First-principles data

Q: What does PBEsol give for FeRu3Ga12 (Amm2) (+3.6% biaxial strain in (001), no Poisson relaxation)?
A: The strain energy is 34.64 meV per atom and the average of the two in-plane principal stresses (tension taken as positive) is 8.381 GPa.

Q: What does PBEsol give for Y2C3N6 (C2/m) (biaxial ε∥ = +2.4%, (001) plane)?
A: The strain energy is 7.180 meV per atom and the average of the two in-plane principal stresses (tension taken as positive) is 3.687 GPa.

Task: estimate the r2SCAN result for ordered Cd0.75Zn0.25S0.75Te0.25 (P3m1) (biaxial ε∥ = +1.5%, (0001) plane).
Answer: strain energy 3.143 meV per atom and average of the two in-plane principal stresses (tension taken as positive) 1.263 GPa

Q: What does LAK give for Sc2O2S (P-3m1) (-4.5% uniaxial strain along [0001], other dimensions held)?
A: The strain energy is 25.03 meV per atom and the σ_uniaxial (tensile > 0) is -12.82 GPa.

Q: What does r²SCAN+D3(BJ) give for HfSn2S5Se (Cm) (-4.5% uniaxial strain along [001])?
A: The strain energy is 5.689 meV per atom and the σ_uniaxial (tensile > 0) is -1.913 GPa.

Task: estimate the GAM result for ordered Ta0.5Nb0.5As2 (Cm) (-1.5% uniaxial deformation along [001]).
Answer: strain energy 3.118 meV per atom and σ_uniaxial (tensile > 0) -3.391 GPa

Task: estimate the PET-MAD-S 1.6 (machine-learned potential) result for cristobalite-type PNO (I2_12_12_1) (biaxial ε∥ = -1%, (010) plane).
Answer: strain energy 1.382 meV per atom and average of the two in-plane principal stresses (tension taken as positive) -1.888 GPa

Task: estimate the r²SCAN+rVV10 result for CdI2-type silicon disulfide ([11-20]–[0001] shear strain: +1.2%).
Answer: strain energy 0.083 meV per atom and shearing stress (τ) 0.117 GPa

Task: estimate the PBEsol+D3(BJ)+SOC result for ordered In0.25Al0.75P0.5Sb0.5 (R3m) (biaxial ε∥ = +1%, (0001) plane).
Answer: strain energy 2.125 meV per atom and average of the two in-plane principal stresses (tension taken as positive) 1.337 GPa

Q: What does PET-OMAD-S+D3(BJ) (machine-learned potential) give for TlSiS3 (P-31m) (biaxial ε∥ = +1%, (0001) plane)?
A: The strain energy is 1.554 meV per atom and the average of the two in-plane principal stresses (tension taken as positive) is 1.203 GPa.

Task: estimate the rev-vdW-DF2 result for ZrSSe (P3m1) (+3% biaxial strain in (0001), no Poisson relaxation).
Answer: strain energy 18.10 meV per atom and average of the two in-plane principal stresses (tension taken as positive) 3.861 GPa

Task: estimate the r²SCAN+D3(BJ) result for Ba2ZnSeO6 (Fm-3m) (biaxial ε∥ = +1.2%, (001) plane).
Answer: strain energy 1.152 meV per atom and average of the two in-plane principal stresses (tension taken as positive) 1.157 GPa